DFT results

compound, symmetry, method, abs(m_spin) on Np (SOC) [μB]
CsNpF5, C2/c, r2SCAN+U, 2.41